DFT results

We ran r2SCAN+rVV10 on the reaction Hf(NMe2)4 → C8H23HfN4* + H* (by C-H scission; Hf(NMe2)4 = tetrakis(dimethylamido)hafnium) at a full inhibitor layer of diethyl sulfide (bound by Et2S → C4H9S* + ½ H2; 2.7 per nm²), less one molecule per cell, on bare Cu(111) (1.48 nm² cell) and found that its Bader net atomic charge of the reacting Cu at the saddle point is 0.06 e, its Bader net atomic charge of the reacting C at the saddle point is 0.59 e and its Bader net atomic charge of the reacting H at the saddle point is -0.28 e.